HSE06 hybrid DFT gives Ba2LiScO4 (P4/mmm) a calculated direct band gap of 3.193 eV.